DFT results

Crystal, Theory, Remark, Result
a-NbTaTiOx (Nb:Ta:Ti = 40:30:30), r2SCAN+rVV10, a learned potential made the glass, ρ 5.34 g/cm3
a-GeLaNbOx (Ge:La:Nb = 38:31:31), r2SCAN+rVV10, a learned potential made the glass, ρ 4.886 g/cm3; Young's modulus 64.250 GPa; average cation CN 5.552; average bond distance 2.116 Å; formation energy E_f -2.732 eV atom⁻¹
amorphous hafnium zirconium titanium oxide (Hf0.42Zr0.3Ti0.28O2), r2SCAN+rVV10, a learned potential made the glass, ρ 6.894 g/cm3; Young's modulus 143.263 GPa; average cation CN 6.380; average bond distance 2.079 Å; formation energy E_f -3.587 eV atom⁻¹
"a-Ge–As–Te–Se (44 at.% Ge, 26 at.% As, 10 at.% Te and 20 at.% Se)", r2SCAN+rVV10, a learned potential made the glass, ρ 5.013 g/cm3; Young's modulus 35.680 GPa; average CN 3.177; average bond distance 2.507 Å; formation energy E_f 0.026 eV atom⁻¹
amorphous Hf77Si23 oxynitride with 29% N, r2SCAN+rVV10, a learned potential made the glass, ρ 8.34 g/cm3
a-HfMgTaOx (Hf:Mg:Ta = 52:30:18), r2SCAN+rVV10, a learned potential made the glass, ρ 7.975 g/cm3; Young's modulus 139.686 GPa; average cation CN 5.953; average bond distance 2.068 Å; formation energy E_f -3.417 eV atom⁻¹
a-Ge–Te (11 at.% Ge and 89 at.% Te), r2SCAN+rVV10, a learned potential made the glass, ρ 5.617 g/cm3; Young's modulus 19.030 GPa; average CN 2.410; average bond distance 2.781 Å; formation energy E_f 0.106 eV atom⁻¹
"a-Ge–Sb–Te–Se (7 at.% Ge, 23 at.% Sb, 24 at.% Te and 46 at.% Se)", r2SCAN+rVV10, a learned potential made the glass, ρ 5.233 g/cm3; Young's modulus 19.227 GPa; average CN 2.487; average bond distance 2.632 Å; formation energy E_f -0.105 eV atom⁻¹